DFT results

DFT-r2SCAN predicts that hexagonal AsGe₂Pd₆ [#189] has a stiffness matrix element C11 of 217 GPa, a stiffness matrix element C12 of 145 GPa, a stiffness matrix element C13 of 151 GPa, a stiffness matrix element C33 of 161 GPa and a stiffness matrix element C44 of 73.5 GPa.
DFT-r2SCAN gives tetragonal CuSbV [#129] a stiffness matrix element C11 of 129 GPa, a stiffness matrix element C12 of 76.8 GPa, a stiffness matrix element C13 of 57.8 GPa, a stiffness matrix element C33 of 196 GPa, a stiffness matrix element C44 of 56.1 GPa and a stiffness matrix element C66 of 56.3 GPa.
DFT-r2SCAN predicts that monoclinic Ca₂O₆RuZr [#14] has a stiffness matrix element C11 of 261 GPa, a stiffness matrix element C12 of 147 GPa, a stiffness matrix element C13 of 110 GPa, a stiffness matrix element C22 of 268 GPa, a stiffness matrix element C23 of 128 GPa and a stiffness matrix element C33 of 283 GPa.
DFT-r2SCAN predicts that Fe5Al [C2/m] has a stiffness matrix element C11 of 342 GPa, a stiffness matrix element C12 of 48.3 GPa, a stiffness matrix element C13 of 101 GPa, a stiffness matrix element C22 of 319 GPa, a stiffness matrix element C23 of 115 GPa and a stiffness matrix element C33 of 257 GPa.
DFT-r2SCAN gives triclinic Ba₅N₆Ti₂ [#2] a stiffness matrix element C44 of 35.2 GPa, a stiffness matrix element C55 of 34.5 GPa, a stiffness matrix element C66 of 29.0 GPa, a stiffness matrix element C14 of 1.1 GPa, a stiffness matrix element C15 of 1.9 GPa and a stiffness matrix element C16 of -5.2 GPa.
r2SCAN+U predicts that monoclinic Ba₃MnMo₂O₉ [#5] has a stiffness matrix element C11 of 234 GPa, a stiffness matrix element C12 of 85.0 GPa, a stiffness matrix element C13 of 79.5 GPa, a stiffness matrix element C22 of 235 GPa, a stiffness matrix element C23 of 79.8 GPa and a stiffness matrix element C33 of 232 GPa.
DFT-r2SCAN gives cubic Cr₄CuGaS₈ [#216] a stiffness matrix element C11 of 151 GPa, a stiffness matrix element C12 of 69.9 GPa and a stiffness matrix element C44 of 53.8 GPa.
DFT-r2SCAN gives cubic CoScTe [#216] a stiffness matrix element C11 of 241 GPa, a stiffness matrix element C12 of 60.4 GPa and a stiffness matrix element C44 of 64.7 GPa.